Computed values

compound, symmetry, theory, volume [Å³/atom]
trigonal Pt2NiIrAl6, P3m1, HSE06 hybrid DFT, 15